First-principles data

Compound  Space group  Case  Method  Remark  Result  measured
(11-20)-oriented Bi1 Mn2 Sb1 surface  P-6m2  6.3 Å film  PW91  -  calculated E$_{g}$ 0.00 eV  -
Mo1 N2 Ti1  -  (10-10) thin film, about 7 Å thick, with As for the outermost N  r²SCAN  -  work function 4.89 eV  -
Pb$_{2}$ZrTiO$_{6}$ (PZT 50/50)  Pmm2  neutral native O interstitial (O$_\text{i}$), 30-atom cell  GGA-PBEsol  -  calculated largest spacing between adjacent energy levels near the Fermi level 1.550 eV; calculated E$_{LUMO}$ − E$_{HOMO}$ 1.550 eV  -
Ga1 Mg1 N4 Sc1 Sn1  Pm  C-on-N substitution (C$_\text{N}$) (next to 1 Ga, 2 Mg and 1 Sn), under +3.6% of biaxial strain in the (100) plane (on the ordered crystal's own axes), 1 in 16  r²SCAN  -  net μ$_{spin}$ per cell 1 Bohr magnetons; largest local spin magnetic moment μ$_{spin}$ 0.443 Bohr magnetons  -
Cd1 Mn1 Se2  Cm  S-on-Se substitution (S$_\text{Se}$) (next to 3 Cd and 1 Mn), 1 in 16  r²SCAN  -  net μ$_{spin}$ per cell 0.000 Bohr magnetons; largest local spin magnetic moment μ$_{spin}$ 4.306 Bohr magnetons  -
(100)-oriented Br1 Cl5 Cs2 Sn1 surface  I4mm  7.4 Å film  GGA-PBEsol  -  calculated E$_{g}$ 2.61 eV  -
Nb1 Sn6 V5 Y1  Cmm2  -  PET-OMAD-S (machine-learned potential)  -  polycrystalline shear wave velocity 3.184 km s⁻¹; Debye temperature (elastic) 397.3 K  -
Al1 N2 P1  C2/m  two-dimensional (2D) nanosheet, 1 layer  PW91  -  conduction band minimum below the vacuum level 4.27 eV  -
Sn4Ge3  C2/m  (001) surface, 18.5 Å film  GGA-PBE  -  average nearest-neighbour interatomic distance 2.869 Å; slab thickness between the outermost nuclei 16.23 Å; shortest interatomic distance 2.742 Å  -
trigonal Te  P3221  Bi substituting for Te, 1 in 27  MACE-MPA-0 (machine-learned potential)  doubtful  substitutional energy -0.45 eV  -
GaP (gallium(III) phosphide)  -  (110) thin film, about 8 Å thick, with N for the outermost P  GGA-PBEsol  -  average nearest-neighbour interatomic distance 2.051 Å; thickness between the outermost atoms 4.794 Å; distance from a substituted site to the nearest host atom in the film 1.910 Å  -
thortveitite-type Cd2As2O7  C2/m  (110) surface, 16.4 Å film  HSE06@PBE  -  calculated E$_{g}$ 3.52 eV  -
BiSb  R3m  (11-20) surface, 11.1 Å film  LAK  -  valence band maximum below the vacuum level 4.36 eV  -
C1 N5 Zr6  P2/m  neutral vacancy on the Zr sublattice (V$_\text{Zr}$) (site 3 of 4), 24-atom cell  r²SCAN  -  mean density of states in a window of roughly ±0.4 eV centred on E$_{F}$ 0.193 states/eV per atom  -
(11-20)-oriented Ag1 Cu1 La2 Si2 surface  P-6m2  6.4 Å film  RPBE  doubtful: it includes the strain energy of another functional's geometry  surface energy γ 1.15 J m⁻²  -
Bi1 Sb3 Te6  -  As-on-Te substitution (As$_\text{Te}$) (site 3 of 6) in a sheet, 1 in 18  GGA-PBEsol  -  work function 4.51 eV  -
(11-20)-oriented ordered InP$_{0.5}$As$_{0.5}$ surface  R3m  4.3 Å film  HSE  -  conduction band minimum below the vacuum level 3.29 eV  -
Ge2 Ni1 Pd3 Si2  Pm  -  GGA-PBEsol  -  mean density of states in a window of roughly ±0.4 eV centred on E$_{F}$ 0.281 states/eV per atom  -
(010)-oriented Co1 Rh1 surface  Amm2  7.4 Å film  r²SCAN  doubtful  work function 4.61 eV  -
N2 W1 Zr1  P-6m2  -  r²SCAN  -  mean density of states in a window of roughly ±0.4 eV centred on E$_{F}$ 0.356 states/eV per atom  -
C3 Hf1 Nb1 W2  R3m  neutral native C interstitial (C$_\text{i}$), 28-atom cell  r²SCAN+SOC  -  mean density of states in a window of roughly ±0.4 eV centred on E$_{F}$ 0.319 states/eV per atom  -
(111)-oriented Au1 Bi2 surface  Fm-3m  8.2 Å film  GGA-PBEsol  -  calculated E$_{g}$ 0.00 eV  -
(0001)-oriented beta-silicon nitride surface  -  7.3 Å film  PW91  doubtful: it includes the strain energy of another functional's geometry  surface energy γ 2.69 J m⁻²  Si3N4 (phase not stated): mean surface energy = 1.8 J/m² (clean powder)
Al2 N1 P1  R3m  neutral native N interstitial (N$_\text{i}$), under +0.75% of biaxial strain in the (0001) plane (on the ordered crystal's own axes), 28-atom cell  GGA-PBE  -  maximum host-atom displacement Δr$_{max}$ 1.239 Å  -